Simulation summary

Calculations on OH on Mo(321) with 7.2 preadsorbed Br atoms per nm² (slab area 1.11 × 10⁻¹⁴ cm² per cell) with rev-vdW-DF2 yield a net Bader charge on the adsorbate of -0.61 e, a work function change on adsorption of -0.09 eV and a highest harmonic wavenumber of the adsorbate of 3567 cm-1. With rev-vdW-DF2, we obtain for CH3CH(CH3)OH on Rh(111) at an initial Cp coverage of 1.9 nm⁻² (slab area 1.57 × 10⁻¹⁴ cm² per cell) a net Bader charge on the adsorbate of -0.01 e, a work function change on adsorption of -0.24 eV and a highest harmonic wavenumber of the adsorbate of 3359 cm-1. With rev-vdW-DF2, we obtain for adsorbed N2O on Ru(0001) with preadsorbed PF3 at 2.9 per nm² (slab area 1.02 × 10⁻¹⁴ cm² per cell) a net Bader charge on the adsorbate of -1.16 e, a work function change on adsorption of 0.14 eV and a highest harmonic wavenumber of the adsorbate of 854 cm-1. With rev-vdW-DF2, we obtain for Ir(cyclo[C(CH2CH2)CHCHCHCH])(cod) adsorbed on Ir(100) (cod: 1,5-cyclooctadiene) (remark: an adsorbate's ring lies on the surface, and has nearly left its metal) a net Bader charge on the adsorbate of 0.04 e, a work function change on adsorption (one adsorbate per 1.86 nm²) of -1.33 eV and a highest harmonic wavenumber of the adsorbate of 3097 cm-1.